Calculated properties

crystal  space group  functional  unit-cell parameter a [Å]  c-axis length [Å]
hexagonal Y4V16B3C  #187  PBE  5.442  14.02